DFT results

Task: estimate the r2SCAN+U result for La2CoRuO8 [P-1].
Answer: effective hole mass 8° away from the [101] direction 2.2 m₀, m* of holes at 26° from the normal to (100) 3.1 m₀ and effective mass of holes at 19° to the b-axis 7.5 m₀

Task: estimate the r2SCAN meta-GGA result for CaS2 [I4/mcm].
Answer: basal-plane hole effective mass 0.35 m₀ and c-axis hole effective mass 1.9 m₀

Q: What does r2SCAN+U give for Li3Cu2FeO6 [C2/m]?
A: The hole effective mass along [010] is 0.82 m₀ and the effective hole mass 22° away from the [101] direction is 10 m₀.

Task: estimate the r2SCAN meta-GGA result for La2AgS4 [P21/c].
Answer: m_h* (3° from c*) 2.0 m₀, hole effective mass along [010] 2.2 m₀ and m* of holes at 3° from the a-axis 2.4 m₀

Q: What does r2SCAN meta-GGA give for tetragonal CaSiP2 [I-42d]?
A: The basal-plane hole effective mass is 0.66 m₀ and the c-axis hole effective mass is 0.29 m₀.

Task: estimate the r2SCAN meta-GGA result for Zn4Ta2O9 [P-3c1].
Answer: basal-plane hole effective mass 1.5 m₀ and c-axis hole effective mass 2.0 m₀

Task: estimate the r2SCAN+U result for tetragonal FeRb2F4 [I4/mmm].
Answer: basal-plane hole effective mass 48 m₀

Task: estimate the r2SCAN+rVV10 result for orthorhombic AlTl3Cl6 [Cmc21].
Answer: c-axis hole effective mass 5.2 m₀ and m*_h,a 9.4 m₀

Task: estimate the r2SCAN+U result for triclinic Mo2Si4O23P4 [P-1].
Answer: m*_h,a 2.3 m₀

Task: estimate the r2SCAN meta-GGA result for wurtzite LiCl.
Answer: basal-plane hole effective mass 4.4 m₀ and c-axis hole effective mass 1.1 m₀

Q: What does r2SCAN+rVV10 give for Ca3Cu2O4Br2 [I4/mmm]?
A: The basal-plane hole effective mass is 0.34 m₀.

Task: estimate the r2SCAN+rVV10 result for tetragonal BiEu2K2Sb [P4mm].
Answer: basal-plane hole effective mass 36 m₀

Task: estimate the r2SCAN meta-GGA result for NaZnInF4 [P21/m].
Answer: m* of holes at 11° from the a-axis 1.9 m₀, hole effective mass along [010] 4.9 m₀ and m_h* (11° from c*) 5.6 m₀

Q: What does r2SCAN+rVV10 give for tetragonal AgCsBr2 [P4/nmm]?
A: The basal-plane hole effective mass is 0.71 m₀.

Task: estimate the r2SCAN+rVV10 result for FrAs4O6Cl [P6/mmm].
Answer: basal-plane hole effective mass 1.0 m₀

Task: estimate the r2SCAN meta-GGA result for MnZn2H5 [Imm2].
Answer: m*_h,a 1.3 m₀, hole effective mass along [010] 5.7 m₀ and c-axis hole effective mass 6.6 m₀